clean RuAl(110) surface, surface Ru atom (bonded to 6 Al and 4 Ru, and to 2 C of the adsorbate; 0.2 Å above the adsorbate-free surface's top heavy atom) beside intact adsorbed CoCp2, adsorbate coverage of 1.00 per nm² by r²SCAN+rVV10 (remark: partly dissociated, with a bond stretched by over 18%; may be in another magnetic state; at best metastable, as a reacted form is lower) => min. Ru-Al bond distance 2.55 Å, d_max(Ru–Al) 2.69 Å, shortest Ru-Ru bond distance 2.85 Å, longest Ru–Ru bond length 3.13 Å, shortest Ru(surface)–C(adsorbate) bond length 2.19 Å, Ru-C bond length to adsorbate (max) 2.23 Å